Crystal	Symmetry	Method	ΔEf [eV per atom]
MnRh2Ga	Fm-3m	optPBE-vdW	-0.5